First-principles data

compound, space group, system, method, remark, ideal shear strength (first peak of the true stress) [GPa]
AlRu, Pm-3m, fully relaxed (001)[100] shear deformation, RPBE, the same calculation in r2SCAN missed its lab check; in r2SCAN an instability sets in before the peak, 20.7